| Crystal | Space group | System | Theory | Remark | Result |
|---|---|---|---|---|---|
| wurtzite GaN | P63mc | Si on N's site, net spin 0 μB at charge +3 and 1 μB at charge +2 | DD-r²SCAN + one-dimensional multiphonon theory with HSE06 coupling | it has rearranged away from the named sites; one charge is never the lowest (negative U); the same atoms are lower as another defect; other routes probably dominate; such values missed their lab check badly, and real capture can be far faster | direct multiphonon-emission cross section for conduction-band electron capture at room temperature, q = +3 1.5e-23 cm² |
| beta-trisilicon tetranitride | - | Si antisite on the N site (SiN), on the N site with 3 Si neighbours at a mean 1.74 Å, net spin 1 μB at charge 0 and 0 μB at charge -1, in a metastable form at charge 0 | r²SCAN + one-dimensional multiphonon theory with HSE06 coupling | one charge is never the lowest (negative U); from an extrapolated curve; other routes probably dominate; depends on where the coupling is taken; such values missed their lab check badly, and real capture can be far faster | hole capture cross-section σ$_{p}$ at room temperature via direct multiphonon emission, defect charge q = -1 before capture 2.7e-16 cm² |
| HfZrO4 | Pc | Pt on Hf's site, net spin 1 μB at charge -1 and 0 μB at charge -2, in a metastable form at charge -1 | DD-r²SCAN + one-dimensional multiphonon theory with HSE06 coupling | the host also self-traps holes; from an extrapolated curve; other routes probably dominate; near or past the s-wave limit, so it only shows fast capture; depends on where the coupling is taken; such values missed their lab check badly, and real capture can be far faster | hole capture cross-section σ$_{p}$ at room temperature via direct multiphonon emission, defect charge q = -2 before capture 3.2e-18 cm² |
| diamond-cubic Ge | Fd-3m | interstitial Mn, net spin 5 μB at charge +2 and 4 μB at charge +1 | HSE06 + one-dimensional multiphonon theory | from an extrapolated curve; other routes probably dominate; such values missed their lab check badly, and real capture can be far faster | direct multiphonon-emission cross section for conduction-band electron capture at room temperature, q = +2 1.7e-17 cm²; direct multiphonon-emission cross section for conduction-band electron capture at 150 K, q = +2 7e-19 cm²; direct multiphonon-emission cross section for conduction-band electron capture at 450 K, q = +2 7.7e-17 cm²; electron capture coefficient C$_{n}$ at room temperature by direct multiphonon capture, initial charge state +2 4.3e-10 cm³/s; thermal activation energy of σ$_{n}$ near 300 K, electron capture at q = +2 0.11 eV |
| monoclinic hafnium dioxide | #14 | interstitial B (B$_\text{i}$), net spin 0 μB at charge +3 and 1 μB at charge +2, in a metastable form at charge +3 | HSE06 + one-dimensional multiphonon theory | one charge is never the lowest (negative U); from an extrapolated curve; near or past the s-wave limit, so it only shows fast capture; such values missed their lab check badly, and real capture can be far faster | direct multiphonon-emission cross section for conduction-band electron capture at room temperature, q = +3 3.2e-12 cm²; direct multiphonon-emission cross section for conduction-band electron capture at 150 K, q = +3 7.3e-12 cm²; direct multiphonon-emission cross section for conduction-band electron capture at 450 K, q = +3 1.8e-12 cm²; electron capture coefficient C$_{n}$ at room temperature by direct multiphonon capture, initial charge state +3 3e-05 cm³/s; thermal activation energy of σ$_{n}$ near 300 K, electron capture at q = +3 -0.03 eV |
| diamond cubic elemental silicon | #227 | Pt–Sn complex (PtSi–SnSi), net spin 1 μB at charge +1 and 0 μB at charge 0 | HSE06 + one-dimensional multiphonon theory | the spin is unsure; from an extrapolated curve; such values missed their lab check badly, and real capture can be far faster | hole capture cross-section σ$_{p}$ at room temperature via direct multiphonon emission, defect charge q = 0 before capture 6.1e-15 cm²; hole capture cross-section σ$_{p}$ at 150 K via direct multiphonon emission, defect charge q = 0 before capture 1.6e-15 cm²; hole capture cross-section σ$_{p}$ at 450 K via direct multiphonon emission, defect charge q = 0 before capture 1e-14 cm²; C$_{p}$ (300 K, direct multiphonon capture, defect charge q = 0 before capture) 9.4e-08 cm³/s; thermal activation energy of σ$_{p}$ near 300 K, hole capture by the defect in charge state 0 0.04 eV |
| 4H-carborundum | - | carbon–silicon divacancy (VC–VSi), on the quasi-cubic site of C and the quasi-cubic site of Si, net spin 1 μB at charge -1 and 0 μB at charge -2, in a metastable form at charge -2 | HSE06 + one-dimensional multiphonon theory | such values missed their lab check badly, and real capture can be far faster | direct multiphonon-emission cross section for conduction-band electron capture at room temperature, q = -1 1.2e-18 cm²; direct multiphonon-emission cross section for conduction-band electron capture at 150 K, q = -1 2.8e-19 cm²; direct multiphonon-emission cross section for conduction-band electron capture at 450 K, q = -1 2.7e-18 cm²; electron capture coefficient C$_{n}$ at room temperature by direct multiphonon capture, initial charge state -1 2.3e-11 cm³/s; thermal activation energy of σ$_{n}$ near 300 K, electron capture at q = -1 0.05 eV |
| zinc-blende InP | F-43m | vacancy of P, net spin 1 μB at charge 0 and 0 μB at charge -1 | DD-r²SCAN + one-dimensional multiphonon theory with HSE06 coupling | one charge is never the lowest (negative U); other routes probably dominate; such values missed their lab check badly, and real capture can be far faster | direct multiphonon-emission cross section for conduction-band electron capture at room temperature, q = 0 2.8e-17 cm² |
| α-quartz silicon(IV) oxide | #154 | Os replacing Si (OsSi), net spin 3 μB at charge -1 and 2 μB at charge -2, in a metastable form at charge -2 | HISS + one-dimensional multiphonon theory with HSE06 coupling | the repulsion is overstated; depends on where the coupling is taken; such values missed their lab check badly, and real capture can be far faster | direct multiphonon-emission cross section for conduction-band electron capture at room temperature, q = -1 1.7e-20 cm² |
| α-aluminium oxide | #167 | interstitial Au (Au$_\text{i}$), net spin 1 μB at charge +2 and 0 μB at charge +1 | r²SCAN + one-dimensional multiphonon theory with HSE06 coupling | the same atoms are lower as another defect; it has rearranged away from the named sites; such values missed their lab check badly, and real capture can be far faster | hole capture cross-section σ$_{p}$ at room temperature via direct multiphonon emission, defect charge q = +1 before capture 6e-21 cm² |
| monoclinic InGaZnO$_{4}$ (indium gallium zinc oxide) | #10 | W replacing Ga (WGa), with its cations ordered, net spin 0 μB at charge +3 and 1 μB at charge +2 | HISS + one-dimensional multiphonon theory with HSE06 coupling | from an extrapolated curve; other routes probably dominate; such values missed their lab check badly, and real capture can be far faster | direct multiphonon-emission cross section for conduction-band electron capture at room temperature, q = +3 8.4e-16 cm² |